First-principles data

With MS2, we obtain for CuInSn (I4mm) (at p = 1 GPa) (remark: doubtful) a DOS near EF (about ±0.2 eV) of 0.471 states/eV per atom and a Fermi velocity averaged over the Fermi surface of 9.556 10⁵ m/s.